Calculated properties

## BiPtS (P2_13, No. 198)
LDA results
remark: doubtful: it includes the strain energy of another functional's geometry
formation energy: -0.36 eV per atom